Computed values

| crystal | theory | remark | forward activation barrier from the adsorbed reactant [eV] | energy of the activated complex relative to the reactant in the gas phase [eV] |
|---|---|---|---|---|
| elementary step CH3CH2CH2CH3* + * → CH3CH2CH2CH2* + H* on Ru(10-11) | rev-vdW-DF2 | this method missed its lab check | 0.54 | -0.06 |